Formula, Space group, Case, Theory, Remark, Result
monoclinic potassium lead gallium oxide KPb5GaO12, "C2/m, No. 12", -, r2SCAN+rVV10, -, bulk modulus 75 GPa
tetragonal Li2Ca2IF5, "P4/nmm, No. 129", -, DFT-HSE06, -, calculated least direct gap 5.36 eV
orthorhombic Ti10Si3B17, "Cmcm, No. 63", -, DFT-r2SCAN, -, volume 9.3 Å³ per atom
rhombohedral CaThGe3O9, "R-3, No. 148", -, DFT-r2SCAN, -, calculated band gap 4.95 eV
rhombohedral protactinium zirconium carbide PaZrC2, "R-3m, No. 166", -, DFT-r2SCAN, -, volume 14.9 Å³ per atom
EuBe3O4, P-62c, -, DFT-r2SCAN, -, shear modulus 87 GPa; Young's modulus 219 GPa
(110)-oriented cubic molybdenum antimonide Mo3Sb surface, "Pm-3n, No. 223", -, DFT-r2SCAN, -, work function 4.39 eV
tetragonal hafnium telluride HfTe, "P4/nmm, No. 129", -, r2SCAN+rVV10, -, density 10.27 g/cm³; energy above competing phases 12 meV/atom; cohesive energy 5.40 eV/atom; states at Fermi level 0.56 per eV per atom
Zn2Al, P4/nmm, "(103) surface, slab: large", the study of adsorption in BEEF-vdW (on RPBE's structures), -, spread of the adsorption energy of Cl over BEEF-vdW's ensemble 0.29 eV; spread of the adsorption energy of OH over BEEF-vdW's ensemble 0.33 eV; spread of the adsorption energy of Cl less that of OH over BEEF-vdW's ensemble 0.17 eV
Y6AuTe5, P-3m1, -, r2SCAN+D4, -, net magnetic moment 0.00 μB per atom
AuSc15Ge8Se32, C2/m, -, r2SCAN+rVV10, -, calculated band gap 0.15 eV
orthorhombic LiMgOF, "Pnma, No. 62", -, DFT-r2SCAN, -, bulk modulus 89 GPa
cubic Hf-Cu-Ag compound HfCu4Ag, "F-43m, No. 216", -, DFT-r2SCAN, -, formation energy -0.15 eV per atom
hexagonal Sr2MgAlB3O9, "P6_3/m, No. 176", -, DFT-r2SCAN, -, net magnetic moment 0.00 μB per atom
monoclinic Nd2MgSiO6, "P2_1/c, No. 14", -, DFT-r2SCAN, -, density 6.74 g/cm³; energy above competing phases 43 meV/atom
monoclinic BiSbSiO5, "P2_1, No. 4", -, DFT-r2SCAN, -, volume 17.3 Å³ per atom
Nd6Zn5, Immm, -, r2SCAN+rVV10, -, bulk modulus 49 GPa
Ga2SiO5, C2/c, interstitial F, "the study of a defect (r2SCAN, against HSE06's band edges, with one trapped carrier's self-interaction removed)", -, "defect's formation energy in mid-gap, under the growth that favours it 4.09 eV; mid-gap cost of interstitial F from its element 1.34 eV"
hexagonal cesium gadolinium oxide CsGdO2, "P6_3/mmc, No. 194", -, DFT-HSE06, -, calculated least direct gap 4.20 eV; calculated band gap with spin-orbit coupling 4.16 eV
TiTa15Pt16Ga16, I-43m, -, DFT-PBEsol, -, volume 17.9 Å³ per atom
orthorhombic potassium magnesium bromide K2MgBr4, "Pbam, No. 55", -, r2SCAN+rVV10, -, density 3.24 g/cm³; cohesive energy 3.22 eV/atom
rhombohedral Ag14Sb12O37, "R3, No. 146", "element: Ag, temperature: 600, vacancies: 0", "PET-MAD corrected by r2SCAN, by classical dynamics", -, "log tracer diffusion coefficient of Ag (or its upper limit) at 600 K in the perfect crystal -5.22 log₁₀ of cm²/s; log10 of Ag's ionic conductivity (or its upper limit) at 600 K in the perfect crystal, in dynamics under a potential corrected by DFT -0.19 S/cm; activation energy of Ag's diffusion in the perfect crystal, in dynamics under a potential corrected by DFT 0.10 eV"
Ca2ZrSnN4, P2/c, -, r2SCAN+D3, -, volume 13.1 Å³ per atom
triclinic magnesium antimonide Mg20Sb13, "P-1, No. 2", -, r2SCAN+rVV10, -, formation energy -0.38 eV per atom
monoclinic copper magnesium hafnium oxide Cu2MgHfO4, "P2/m, No. 10", -, DFT-r2SCAN, -, bulk modulus 138 GPa
1T-HfS2, P-3m1, -, evGW0 from r2SCAN, -, least direct gap by evGW0 3.27 eV
rhombohedral RbLa7Al4Si4As2Te2, "R-3m, No. 166", -, r2SCAN+rVV10, -, density 5.15 g/cm³; energy above competing phases 51 meV/atom; cohesive energy 4.91 eV/atom; states at Fermi level 0.30 per eV per atom
orthorhombic nickel manganese fluoride NiMnF8, "P2_12_12, No. 18", -, r2SCAN+rVV10, -, formation energy -2.09 eV per atom
rhombohedral thorium niobium carbide ThNbC2, "R-3m, No. 166", -, DFT-r2SCAN, -, bulk modulus 206 GPa
(001)-oriented monoclinic Cu2Zn3SiS6 surface, "C2, No. 5", slab: large, the study of adsorption in HSE06 (starting from r2SCAN's structures), -, adsorption energy of CO by HSE06 -0.62 eV
tetragonal K2PdSi5S12, "I4/mcm, No. 140", -, DFT-r2SCAN, -, shear modulus 8 GPa; Young's modulus 21 GPa
monoclinic Na4LiCu5O6F2, "P2_1/m, No. 11", -, r2SCAN+U, the magnetic order is undecided, net magnetic moment 0.11 μB per atom